Calculated properties

Q: What does r2SCAN+rVV10 give for Ba2RhPt (R3m)?
A: The mean atoms-in-molecules (AIM) charge on Ba is 0.92 e, the mean atoms-in-molecules (AIM) charge on Rh is -0.72 e and the mean atoms-in-molecules (AIM) charge on Pt is -1.12 e.

Task: estimate the r2SCAN meta-GGA result for orthorhombic Y2Cu5Ga3 (No. 72).
Answer: E_f -0.4 eV/atom

Task: estimate the r2SCAN shifted to the HSE06 gap result for monoclinic HgIr2O6 (No. 12).
Answer: refractive index n at 5° from [100] (λ = 589 nm) 1.29, n (E ∥ b, λ = 589 nm) 1.95 and refractive index at 589 nm approximately along c* 1.67

Q: What does r2SCAN meta-GGA give for trigonal Ta3WCr8 (No. 156)?
A: The reflectance at 450 nm is 64 %, the reflectance at 550 nm is 61 %, the reflectance at 633 nm is 60 % and the reflectance at 650 nm is 59 %.

Q: What does r2SCAN meta-GGA give for rhombohedral K3B6O10Br (No. 160)?
A: The mh (∥ ab) is 27 m₀ and the c-axis hole effective mass is 20 m₀.

Q: What does r2SCAN meta-GGA give for ScRuSi (Pnma)?
A: The abs. cross section per particle volume (small sphere in water, 400–700 nm) is 13 μm²/μm³ and the abs. cross section per particle volume (small sphere in water, 700–1350 nm) is 5.6 μm²/μm³.

Task: estimate the r2SCAN meta-GGA result for tetragonal Y2Ni4CuGe3 (No. 115).
Answer: Vzz at the Y nucleus 1.09 ×10²¹ V/m², Y quadrupolar asymmetry parameter ηQ 0.62, Vzz at the Cu nucleus 2.72 ×10²¹ V/m², Cu quadrupolar asymmetry parameter ηQ 0.00, unsigned quadrupole coupling constant (QCC) of Cu 14.5 MHz and Cu NQR frequency ν_NQR (highest line) 7.23 MHz

Q: What does r2SCAN meta-GGA give for orthorhombic TiNb2P (No. 63)?
A: The average Bader volume of Ti is 11.9 Å³, the average Bader volume of Nb is 17.6 Å³ and the average Bader volume of P is 18.5 Å³.